Calculations on SnZnO2 (tin zinc oxide) (P4mm) with r²SCAN+rVV10 yield a formation energy of -1.3 eV/atom. With r²SCAN+rVV10, we obtain for Mg3La3CoPd2 intermetallic (P-62m) a formation energy of -0.4 eV/atom. Calculations on Ni3Au6Sn2Bi intermetallic (P3m1) with SevenNet-l3i5 (machine-learned potential) yield a formation energy of 0.0 eV/atom. Calculations on Sc2AuIn8 intermetallic (P4/mmm) with r²SCAN+rVV10 yield a formation energy of -0.3 eV/atom. Calculations on AlPSnS (P3m1) with PET-OMAD-S+D3(BJ) (machine-learned potential) yield a formation energy of -0.4 eV/atom. With GGA-PBEsol, we obtain for CdSrCrSnO6 (F-43m) a formation energy of -1.8 eV/atom. With GGA-PBEsol, we obtain for tungstia (WO3) (P-421m) a formation energy of -2.2 eV/atom. As measured, WO3 (monoclinic, P21/c) has a formation enthalpy of -842.7 kJ/mol (298 K). Calculations on In6AlSb7 (indium aluminum antimonide) (R3m) with PET-OMAD-S (machine-learned potential) yield a formation energy of -0.1 eV/atom. Calculations on CsNbN2 (Fd-3m) with PET-OMat-S (machine-learned potential) yield a formation energy of -0.8 eV/atom. Calculations on Cs3KRb2Te6 (Imm2) with GGA-PBEsol yield a formation energy of -0.8 eV/atom. With r²SCAN+D3(BJ), we obtain for MoAg2 intermetallic (Immm) a formation energy of 0.7 eV/atom. With GGA-PBEsol, we obtain for LiAlSe2 (I-42d) a formation energy of -1.1 eV/atom. With SevenNet-l3i5 (machine-learned potential), we obtain for Sb4S3 (R-3m) (remark: doubtful: it includes the strain energy of another functional's geometry) a formation energy of -0.1 eV/atom. With r²SCAN-L, we obtain for ZrPt2Se3Te3 (P31m) (remark: doubtful: it includes the strain energy of another functional's geometry) a formation energy of -0.6 eV/atom. With GAM, we obtain for Zr2Zn3Al3 intermetallic (Pmmm) a formation energy of -0.4 eV/atom. With MACE-MPA-0 (machine-learned potential), we obtain for V3Fe2Pt intermetallic (P3m1) a formation energy of 0.0 eV/atom. With r²SCAN+D3(BJ), we obtain for Hf2TaS2Se4 (Cm) (remark: doubtful: it includes the strain energy of another functional's geometry) a formation energy of -1.4 eV/atom. With r²SCAN, we obtain for HfTiIr6 intermetallic (Fm-3m) a formation energy of -0.8 eV/atom. With TM, we obtain for BeHgGe2P4 (I-4) a formation energy of -0.1 eV/atom. With MACE-MPA-0 (machine-learned potential), we obtain for Pd4AuCuSn4 intermetallic (Pm) a formation energy of -0.4 eV/atom. With GGA-PBEsol, we obtain for Sc2FeZn4Ge2 (I4/mmm) a formation energy of -0.3 eV/atom. Calculations on Pb2MoO4 (lead molybdenum oxide) (I4/mmm) with GGA-PBEsol yield a formation energy of -1.4 eV/atom. Calculations on CuIn5S4Se4 (P-42m) with SevenNet-0 (machine-learned potential) yield a formation energy of -0.5 eV/atom. Calculations on LiGeBiS3 (P3m1) with RPA@r²SCAN yield a formation energy of -0.7 eV/atom. Calculations on RbNa5As2 (rubidium sodium arsenide) (P3m1) with r²SCAN yield a formation energy of -0.5 eV/atom. With GGA-PBEsol, we obtain for Au2ZnGeS4 (Pmn21) a formation energy of -0.3 eV/atom. Calculations on Sc2Pt3Pd3 (Pmmm) with r²SCAN yield a formation energy of -1.0 eV/atom. Calculations on Ag2NiSn (P3m1) with PET-OMat-S (machine-learned potential) yield a formation energy of 0.1 eV/atom. With r²SCAN, we obtain for Ga4NAsSb2 (P3m1) a formation energy of 0.0 eV/atom. With LDA, we obtain for Ca2MoO5 (calcium molybdenum oxide) (C2) (remark: doubtful: it includes the strain energy of another functional's geometry) a formation energy of -3.0 eV/atom. Calculations on NaCaInF6 (sodium calcium indium fluoride) (P3) with r²SCAN yield a formation energy of -3.3 eV/atom. Calculations on Fe2TlSe2 (iron thallium selenide) (I4/mmm) with revTPSS yield a formation energy of -0.2 eV/atom.